DFT results

hexagonal Ca3PtAl3Ge2 (space group P-62m, hexagonal)
functional: r²SCAN
average imaginary part of the interband relative permittivity (800–2500 nm): 13

rhombohedral AlB (space group R3m, rhombohedral)
functional: r²SCAN
remark: metallic, and in good metals electrons carry most of the heat
carrier thermal conductivity LσT at 300 K calculated with PBEsol: 100 W/mK
bulk modulus divided by modulus of rigidity: 1.67
longitudinal sound velocity: 9.35 km s⁻¹
shear-wave speed c_s: 5.39 km s⁻¹
average sound velocity: 5.99 km s⁻¹
Debye temperature T_D: 799 K
κ_min: 2.3 W/mK

triclinic Y2As4O9 (space group P-1, triclinic)
functional: r²SCAN
minimum arsenic–oxygen bond distance d_min: 1.72 angstrom
minimum yttrium–oxygen bond distance d_min: 2.27 angstrom

VMnRuAl (space group F-43m)
functional: r²SCAN
mean atomic volume: 12.9 Å³/atom

tetragonal Ir2HfGa (space group P4/mmm, tetragonal)
functional: r²SCAN
ratio of absorption cross-section to particle volume for a small sphere suspended in water at wavelengths of 400 to 700 nm: 9.8 μm²/μm³
ratio of absorption cross-section to particle volume for a small sphere suspended in water at wavelengths of 700 to 1350 nm: 4.5 μm²/μm³

triclinic C18H32O22Y2 (space group P-1, triclinic)
functional: r2SCAN+rVV10
minimum hydrogen–oxygen bond distance d_min: 0.97 angstrom
minimum hydrogen–carbon bond distance d_min: 1.08 angstrom
minimum carbon–oxygen bond distance d_min: 1.26 angstrom
minimum yttrium–oxygen bond distance d_min: 2.32 angstrom

rhombohedral Ni3Cr2Sb(PO4)6 (space group R3, rhombohedral), 121Sb Mössbauer spectrum
functional: r²SCAN
Sb isomer shift relative to InSb: 9.16 mm/s
Sb quadrupole interaction eQV_zz: -0.14 mm/s
antimony electric field gradient (V_zz): 0.31 ×10²¹ V/m²
Sb-site field-gradient asymmetry parameter: 0.00

monoclinic Sr2InSnN (space group P21/m, monoclinic)
functional: r2SCAN+rVV10
average net Bader charge per Sr atom: 1.42 e
average net Bader charge per In atom: 0.16 e
average net Bader charge per Sn atom: -1.22 e
average net Bader charge per N atom: -1.77 e

triclinic Tl3GeTe3 (space group P-1, triclinic)
functional: HSE
computed smallest valence-to-conduction band separation at the same k-point: 1.06 eV
computed E_g^SOC: 0.90 eV
computed E_g^dir (with SOC): 0.93 eV

KAu(SeO4)2 (space group C2/m)
functional: r²SCAN
ΔE_f: -0.78 eV atom⁻¹

triclinic tricalcium borate (space group P-1, triclinic)
functional: r²SCAN
elastic modulus c44: 48.1 GPa
elastic modulus c55: 55.5 GPa
elastic modulus c66: 76.6 GPa
elastic modulus c14: -1.9 GPa
elastic modulus c15: -30.2 GPa
elastic modulus c16: 9.5 GPa

tetragonal Ga5I4Br (space group I4, tetragonal)
functional: HSE
computed smallest valence-to-conduction band separation at the same k-point: 1.81 eV
computed E_g^SOC: 1.76 eV
computed E_g^dir (with SOC): 1.76 eV